| Compound | Space group | System | Functional | Remark | Result |
|---|---|---|---|---|---|
| bixbyite In2O3 | Ia-3 | Sc on In's site, charge +1, spin 1/2, on the In site with 6 O at a mean 2.19 Å, about C1 symmetry, nucleus: In with 6 O at 2.14 to 2.35 Å, 2.35 Å from the atom with the most spin, mean of 2 alike | PBEsol on HSE06 geometries | - | ¹¹⁵In nuclear quadrupole coupling constant 165 MHz; N↑ − N↓ in the atom's Voronoi cell -0.001 electrons |
| O vacancy near the amorphous Al2O3/β-Ga2O3(-201) interface | - | 1.0 Å into the amorphous Al2O3 from interface 2, at a site bonded to 3 Al, Fermi level at the VBM of β-Ga2O3, against O2 molecules | HISS | one site in one model; a lower structure may be missing; not checked against measurements | defect formation energy in charge state +2 -3.80 eV |
| surface reaction CHCCHCHCCHC_ads → CCHCHCCHC_ads + CH_ads over Ru(10-11) | - | - | RPBE//rev-vdW-DF2 | no saddle, as the path falls straight to the products | E_max(proposed path) − E(adsorbed reactant) 0.28 eV |
| (O2)_i in amorphous In–Ga–Zn–O (In:Ga:Zn = 2:3:1) | - | at the edge of a void, where it stays an S = 1 O2 molecule at net charge 0, one O with no metal neighbor and the other attached to Zn at 2.21 Å | r2SCAN meta-GGA | a learned potential made the glass; not checked against measurements, and a related check on crystals missed; one site in one model | transition level (0/2-) below Ec 0.67 eV; acceptor level (0/1-) below Ec 0.96 eV; double acceptor level (1-/2-) below Ec 0.37 eV |
| LaF3(0001) | - | reaction La* + 3 F* + Hacac(g) → La vacancy + LaF2(acac)(g) + HF(g) at a top La atom (originally bonded to 9 F), 1.33 nm² cell | rev-vdW-DF2//r²SCAN+rVV10 | r2SCAN+rVV10 missed its lab check on which materials etch | total reaction energy per atom removed 4.97 eV |
| cubic scandium trialuminide | Pm-3m | Hf atom occupying an Al lattice site | RPBE | not checked against measurements | E_f − E_f,min for Hf sites, Al-rich limit bounded by zero native defect formation energy 3.08 eV; E_f − E_f,min for Hf sites, Sc-rich limit bounded by zero native defect formation energy 0.11 eV; E_f − E_f,min for Hf sites at mid-range chemical potentials 1.60 eV |
| gaseous FeOF2⁻ | - | sextet, anion of: difluorooxoiron | ωB97X-D3(BJ) | - | vibrational zero-point energy 0.151 eV |
| interstitial hydrogen in amorphous gallium zinc oxide (Ga:Zn = 2:1) | - | - | DD-PBE0 | a learned potential made the glass; not checked against measurements | σ of ε(+1/-1) over sites 0.20 eV; spread (1σ) of the +1/-1 defect transition level over sites, once any downhill hop has occurred in each charge state 0.21 eV; std. dev. among sites of the +1/-1 transition energy level (only hydride sites kept for q = -1) 0.21 eV |
| gas-phase ion-pair formation e⁻ + TeCl(OMe) → Te(OMe)⁺ + Cl⁻ + e⁻ | - | - | PBE0-D3(BJ)//ωB97X-D3(BJ) | not checked against measurements | thermodynamic threshold (T = 0 K) 7.54 eV |
| elementary step c-[CHCHCHCHCHCHCHCH]* → CHCHCHCHCHCHCHCH* on Cu(111) | - | - | rev-vdW-DF2 | this method missed its lab check; only an estimate, as no saddle converged | activation barrier relative to the adsorbed reactant 2.09 eV; Ea,app (from the gas-phase reactant) 0.28 eV |
| isolated neutral C–Ni diatomic system | - | sign convention: + for a positive Ni end, state: lowest found | scalar-relativistic r²SCAN | - | dipole moment μ at an interatomic distance of 1.4 Å 1.14 D |
| niobium-doped 2H-MoSe2 (P63/mmc) at a doping concentration of 2.0×10²¹ cm⁻³ (12.5% of Mo sites) | - | bulk layered crystal, periodic array of neutral dopants, at the undoped r2SCAN+rVV10 lattice, site symmetry -6m2 | r²SCAN+rVV10 | not checked against measurements; the moment in the relaxation may come from a coarse k-mesh | spin magnetic moment per dopant atom 0.35 Bohr magnetons |
| gaseous GeCl3I | - | name: trichloroiodogermane | PBE0-D3(BJ)//ωB97X-D3(BJ) | not checked against measurements | adiabatic ionisation energy 9.80 eV; adiabatic electron affinity EA_ad 2.32 eV |
| the gas-phase abstraction Ru(EtCp)(dmpd) + CH3 → Ru(cyclo[C(CH2CH2)CHCHCHCH])(dmpd) + CH4 | - | dmpd: 2,4-dimethylpentadienyl | r²SCAN-D4//ωB97X-D3(BJ) | the same calculation in ωB97M-V missed its lab check on activation energies | enthalpy of activation at 298 K (doublet pathway, from separated reactants) 39.4 kJ mol⁻¹ |
| cubic titanium mononitride | Fm-3m | free-standing [111] nanowire (d = 0.48 nm), 14 atoms per unit cell, composition Ti7N7, T = 300 K, transport along the wire axis | RPBE on rescaled r²SCAN geometries | not checked against measurements | ballistic conductance at E − EF = -0.2 eV 1.28 G₀; ballistic conductance at E − EF = -0.1 eV 1.14 G₀; ballistic conductance at E − EF = +0.1 eV 1.01 G₀; ballistic conductance at E − EF = +0.2 eV 0.508 G₀ |
| the aqueous oxidation of the Ge-Ge bond of GeH(GeH3)2-GeH3 (a cluster model of germanium) by peracetic acid | - | 3 further explicit waters, etchant at 1 mol/L, one-step oxidation | ωB97M-V/SMD//B3LYP-D4 | this method missed its lab check; B3LYP-D4 and ωB97M-V disagree, so the saddle may be misplaced; probably too high, as this functional overestimates saddles with a long O-O bond; ωB97M-V's barriers for Ge and SiGe are far above those from measured etch rates | contribution of the gas-phase electronic energy to Δ‡G at T = 25 °C 109.2 kJ mol⁻¹; solvation part of ΔG_act (continuum model, T = 25 °C) -11.2 kJ mol⁻¹; ZPE part of the Gibbs barrier (25 °C) -1.7 kJ mol⁻¹; thermal contribution to the activation enthalpy (excluding zero-point energy) at 25 °C 4.0 kJ mol⁻¹; -TΔS term in the Gibbs free energy barrier at 25 °C 48.3 kJ mol⁻¹ |
| bare RuAl(110) | - | C atom (bonded to 3 H and N; C-N 1.44 Å; one of 2 alike) of intact adsorbed Ti(NMe2)4, coverage 1.00 per nm² | PBEsol ΔSCF on r²SCAN+rVV10 geometries | not checked against measurements | XPS chemical shift of C 1s relative to carbon bonded to 3 H and N in gaseous tetrakis(dimethylamido)titanium, corrected by adding the adsorbate-free substrate's work function -0.55 eV |
| addition channel of the gas-phase MoOF4 + NH3 reaction leading to Mo(NH2)(OH)F4 | - | - | PBE0-D3(BJ)//ωB97X-D3(BJ) (ωB97X-V for some structures) | not checked against measurements | Δ‡H at 298 K (singlet PES, referenced to separated reactants) 134.0 kJ mol⁻¹ |
| non-crystalline InGaZnO4 | - | Ga atom (bonded to 4 O; 3.39 Å from the defect) at an O vacancy holding one H (charge -1; as H on metal; the missing O was bonded to 1 Ga and 2 Zn; nearest metals Ga at 1.7 Å, Zn at 1.9 Å, Zn at 2.1 Å, Ga at 3.2 Å and Ga at 3.6 Å) | r2SCAN meta-GGA | not checked against measurements; a learned potential made the glass; it may ionize in a larger cell; metals trap two of the electrons, and in HSE06 such forms are almost never as stable as charge +1; without the cell's charged background, about 0.2 eV higher per unit of positive charge; with the core hole its sign may differ | initial-state chemical shift of the Ga 1s binding energy from its mean in the defect-free film -0.33 eV; change in the atom's initial-state Ga 1s binding energy on introducing the defect -0.13 eV |
| hexagonal lanthana | P-3m1 | Na interstitial migration, path: the lowest for long-range travel within one plane, charge +1 | r2SCAN meta-GGA | it may have changed its form; not checked against measurements | Em at -2% biaxial (001) in-plane strain 1.315 eV |
| amorphous SiO2 with one OH group per six Si atoms (Si36O75H6 model) | - | reaction Si-O + H2O → Si-OH + H-O of one molecule with one Si-O bond, local geometry of one site selected for a low transition state: Si–O 1.63 Å, Si–O–Si 138°, 4 O nearest neighbours at the attacked Si, 2 Si at the leaving O | transition-state theory on r²SCAN+rVV10 | not checked against measurements; the glass is a bond-switching model; no tunnelling or back reaction | log10 of the frequency factor in s⁻¹ at 900 °C, zero-point term included 11.7 |
| COOH* decomposition to CO* + OH* on an Al-terminated γ-TiAl(110) slab | - | - | rev-vdW-DF2 | this method missed its lab check | activation barrier relative to the adsorbed reactant 0.05 eV |
| gas-phase reaction SbCl2I → SbCl2 + I | - | - | a collision-limit estimate on PBE0-D3(BJ) | not checked against measurements | upper bound on log10(k∞/s⁻¹) at 200 °C -7.2; upper bound on log10(k∞/s⁻¹) at 300 °C -3.1; upper bound on log10(k∞/s⁻¹) at 400 °C -0.3 |
| protolytic ligand substitution of NbCl5(g) with HN(CH3)2(g) that produces Nb(N(CH3)2)Cl4(g) and releases HCl(g) | - | - | r²SCAN-D4//ωB97X-D3(BJ) | the same calculation in ωB97M-V missed its lab check on transition metals' reaction enthalpies | enthalpy change of the reaction at 298 K -0.4 kJ mol⁻¹ |